Computed values

r2SCAN+rVV10 predicts that orthorhombic NaAgCaCl₄ (Imma) has a field gradient Vzz (Na) of 0.35 ×10²¹ V/m², a field gradient's asymmetry (Na) of 0.37, a quadrupole coupling size (Na) of 0.882 MHz, a highest NQR line (Na) of 0.451 MHz, a field gradient Vzz (Ag) of -3.75 ×10²¹ V/m² and a field gradient's asymmetry (Ag) of 0.63. r²SCAN gives monoclinic Mg₂Ni₉P₃ (C2/c) a states at the Fermi level per eV per atom of its element (Ni 3d) of 0.61 and a states at the Fermi level per eV per atom of its element (P 3p) of 0.35. r2SCAN+U+rVV10 gives tetragonal CrV₃O₁₀ (P4̄m2) a bulk over shear modulus of 1.76, a longitudinal sound speed of 5.98 km/s, a transverse sound speed of 3.40 km/s, a mean sound speed of 3.78 km/s, a Debye temperature of 488 K and a minimum lattice thermal conductivity of 1.3 W/(m K). r2SCAN+rVV10 gives orthorhombic NaAlBr₄ (Pnma) an electron density of states mass of 0.37 m_e, an effective density of conduction states at 300 K of 5.5e+18 per cm³, a distance to the next conduction band of 0.67 eV, a hole mass of 3.5 m_e, a hole density of states mass of 4.1 m_e and an effective density of valence states at 300 K of 2.1e+20 per cm³.